Computed values

O interstitial in amorphous InGaZnO₄ (cooling rate 3 K/ps), at a site where it rests at charge 0 as a peroxide ion, with O bonded to Zn at 1.97 Å, Ga at 2.11 Å, In at 2.29 Å, and O bonded to Zn at 2.08 Å, Zn at 2.14 Å, Fermi level at the conduction band minimum, against ½O2 by HISS (remark: a learned potential made the glass; not checked against measurements, and a related check on crystals missed; one site in one model) -> defect formation energy, q = -2 -1.89 eV